Simulation summary

formula  case  method  remark  result
In-doped wurtzite CdSe (P6₃mc) with In on 1.39% of the Cd sites (2.4×10²⁰ cm⁻³)  neutral dopant repeated periodically, cell clamped at the dopant-free r2SCAN+rVV10 lattice, SO coupling ignored  r²SCAN  the same calculation in HSE06 missed its lab check  Drude effective mass in the c direction of the dopant-free host with the same number of electrons in rigid bands 0.243 m₀; optical effective mass for E ⊥ c (pure host, rigid bands, equal electron count) 0.270 m₀
reaction Ru(cymene)(chd)* → Ru(chd)* + cymene* on Ru(10-15) precovered with 0.6 cymene per nm²  1.69 nm² cell, chd: 1,3-cyclohexadiene, cymene: p-cymene  r2SCAN+rVV10//rev-vdW-DF2  the same calculation in rev-vdW-DF2 missed its lab check on clean surfaces' barriers; an adsorbate's ring lies on the surface, and has nearly left its metal; it may split as it lands; the barrier may be far too high, as the path may not begin at the reactant's lowest pose; the search may have missed a lower arrangement of the layer  activation energy (Ea) relative to the adsorbed reactant state 0.81 eV